Computed values

| crystal | space group | method | result |
|---|---|---|---|
| orthorhombic SnGe2 | Pnnm, #58 | DFT (PBE) | average DOS within approximately ±0.2 eV of the Fermi level 0.501 states/eV per atom |
| fcc Mo | - | DFT (LDA) | average DOS within approximately ±0.2 eV of the Fermi level 1.212 states/eV per atom; ⟨vF⟩ 5.695 10⁵ m/s |